DFT results

| Formula | Symmetry | Functional | Complexity factor with 10²⁰ holes per cm³ at 300 K |
|---|---|---|---|
| AlSi$_{6}$As | P3m1 | Boltzmann transport at a constant relaxation time (r²SCAN's bands fitted to HSE06's, with spin-orbit coupling) | 0.9 |